Formula; Symmetry; Method; Shortest Ba–Pt distance [Å]; Shortest Ba–Pd distance [Å]
tetragonal PtPd5Ba8; I-4; DFT-r2SCAN; 3.15; 3.17